Calculated properties

wurtzite AlN (P63mc), Li on Al's site next to Li on Al's site, charge -1, spin 1/2, about C1 symmetry, nucleus: N with 1 N at 1.40 Å, 1 Li at 1.95 Å and 2 Al at 1.95 Å, with the most spin by DD-PBE0 on HSE06 geometries (remark: the ground state is unsure) => isotropic hyperfine parameter A_iso of ¹⁴N 18.9 MHz, ¹⁴N dipolar HFCC A_dip (A∥ = A_iso + 2A_dip) 23.4 MHz, C_Q(¹⁴N) -4.37 MHz, Voronoi atomic spin population ρ 0.438 electrons